Crystal  Space group  Case  Functional  Remark  Result  experiment
Ta2N  P-31m, #162  substitutional vanadium on the Ta site, 1 in 18  PET-OMAD-S (machine-learned potential)  -  energy of substitution 0.17 eV  -
PtY2Te  R3m, #160  (11-20) face, 6.2 Å film  DFT-PBEsol  -  E_vac − E_CBM 3.40 eV  -
Al4NiRh2Ru  P4mm, #99  (110) face, 10.5 Å film  hybrid DFT (HSE06)  -  vacuum work function 4.80 eV  -
MnSc6As2  -  (10-10)-oriented slab, about 12 Å thick (on the ordered crystal's own axes)  hybrid DFT (HSE06)  -  density of electronic states g(E) within roughly 0.2 eV on either side of the Fermi level 0.527 states/eV per atom  -
Ir2NbTiCa  I-4m2, #119  neutral vacant Ca site, 25-atom cell  DFT (r2SCAN)  -  average outward breathing displacement of the defect's nearest neighbours -0.003 Å; maximum host-atom displacement 0.065 Å  -
InTlK2O4  P2/m, #10  substitutional Sn on the In site, 1 in 4  DFT (r2SCAN)  -  a 5.910 Å; unit-cell parameter b 3.377 Å; lattice parameter c 6.434 Å; average bond length at the dopant site (6 nearest neighbors) 2.133 Å; ΔV_atom/V_atom 1.184 %  -
VMo3S4Te4  Imm2, #44  -  r2SCAN+SOC  -  density of electronic states g(E) within roughly 0.4 eV on either side of the Fermi level 0.380 states/eV per atom  -
Nb4Ba5LiO15  R-3m, #166  substitutional W on the Nb site (3-fold site), 1 in 4  vdW-DF3-opt2  -  density of electronic states g(E) within roughly 0.4 eV on either side of the Fermi level 0.166 states/eV per atom  -
ZrAuGa  -  (110) film, about 13 Å thick, with Al for the outermost Ga  DFT (LDA)  -  density of electronic states g(E) within roughly 0.2 eV on either side of the Fermi level 0.406 states/eV per atom  -
ZrO2  Pca2_1, #29  -  DFT-PBEsol  -  computed widest DOS gap near the Fermi level EF 3.869 eV; computed energy separation between the highest filled and lowest empty states 3.869 eV  ZrO2 (phase not stated): band gap = 5.8 eV (gate oxide)
In2Ca2S5  P-3m1, #164  -  r2SCAN+D3(BJ)  -  heat of formation -1.58 eV per atom  -
Si8SeS3  Cm, #8  -  DFT (r2SCAN)  doubtful: it includes the strain energy of another functional's geometry  heat of formation -0.26 eV per atom  -